G0W0@ωB97X-D3(BJ)//ωB97X-D3(BJ) gives gaseous P(SMe)3 (name: tris(methanethiolato)phosphine) (remark: not checked against measurements) an IE of occupied level 12, numbered from the top with degenerate levels merged of 20.3 eV, an IE of occupied level 13, numbered from the top with degenerate levels merged of 22.0 eV, an IE of occupied level 14, numbered from the top with degenerate levels merged of 24.2 eV and an IE of occupied level 15, numbered from the top with degenerate levels merged of 25.0 eV.